Computed values

1. NaZn2(HPO4)(PO4) (space group P-1): r²SCAN C24 6.0 GPa, C25 0.3 GPa, C26 10.9 GPa, C34 -0.4 GPa, C35 0.0 GPa, C36 0.9 GPa
2. Y2VIr4Si3 (space group P-4m2): r²SCAN ⟨q_Bader⟩(Y) 1.81 e, ⟨q_Bader⟩(V) 1.12 e, ⟨q_Bader⟩(Ir) -1.89 e, ⟨q_Bader⟩(Si) 0.95 e
3. Sr₃Ir₇Zn₂ (space group R-3m, No. 166): r²SCAN electric field gradient (EFG) Vzz at zinc nuclei -9.25 ×10²¹ V/m², asymmetry parameter η of the Zn EFG tensor 0.00, size of the Zn NMR quadrupolar coupling CQ 27.3 MHz, position of the highest-frequency peak in the zinc NQR spectrum 8.18 MHz
4. Al₄SnTe₇ (space group Pmn2₁, No. 31): r2SCAN+rVV10 hole mass parallel to the c-axis 1.1 m0, hole mass along the a-axis 1.1 m0, hole effective mass along the b axis 13 m0
5. Y2PdZn (space group P4/mmm): r²SCAN (remark: metallic, and in good metals electrons carry most of the heat) K/μ 2.27, longitudinal wave speed cL 4.38 km s⁻¹, transverse wave speed cT 2.31 km s⁻¹, average speed of sound 2.58 km s⁻¹, Debye temperature 274 K, amorphous limit of the lattice thermal conductivity 0.64 W/(m K)
6. PuOs₂ (space group Fd-3m, No. 227), 189Os nuclear gamma resonance (NGR) spectrum: r²SCAN Os Mössbauer isomer shift with respect to the ¹⁸⁹Ir source -1.51 mm/s
7. PaOSeCl (space group R3m): r2SCAN+rVV10 protactinium 6d occupation number per atom 2.0, DOS-weighted average of E − E_VBM over occupied Pa 6d states -4.01 eV, protactinium 5f occupation number per atom 1.6, DOS-weighted average of E − E_VBM over occupied Pa 5f states -2.15 eV, oxygen 2p occupation number per atom 4.5, DOS-weighted average of E − E_VBM over occupied O 2p states -4.34 eV
8. BaSrAg10 (space group Pmmm): r²SCAN volume 22 Å^3/atom
9. Ni₂ZrSnO₆ (space group R3, No. 146): HSE06 magnitude of the largest Ni magnetic moment within atomic spheres 1.70 μ_B
10. Li₃CuF₇ (space group Cm, No. 8): HSE06 magnitude of the largest Cu magnetic moment within atomic spheres 0.78 μ_B, magnitude of the largest F magnetic moment within atomic spheres 0.19 μ_B
11. Ba₂Pt₆ZnB (space group R-3m, No. 166): r²SCAN interband imaginary permittivity ε″ at 3 eV 13, interband imaginary permittivity ε″ at 5 eV 5.8
12. Mg3Mn3(AsO4)4 (space group P21/c): r2SCAN+U shifted to the HSE06 gap RI (long-wavelength limit) 1.74, high-frequency relative permittivity 3.01, index of refraction at 589 nm 1.76, Δn (long-wavelength limit) 0.038, Δn(589 nm) 0.041, constringence 43
13. Y₃MgIn₂ (space group Cmmm, No. 65): r²SCAN formation energy from the elements -0.5 eV atom⁻¹
14. ordered Mg₁.₅Zn₀.₅Ag (space group Cmmm, No. 65): r²SCAN volume 18 Å^3/atom
15. La₃MnAlS₇ (space group P6₃, No. 173): r²SCAN incompressibility 61 GPa
16. Sc₅Rh₆Al (space group Immm, No. 71): r²SCAN electric field gradient (EFG) Vzz at aluminum nuclei 0.19 ×10²¹ V/m², asymmetry parameter η of the Al EFG tensor 0.56, size of the Al NMR quadrupolar coupling CQ 0.673 MHz, position of the highest-frequency peak in the aluminum NQR spectrum 0.192 MHz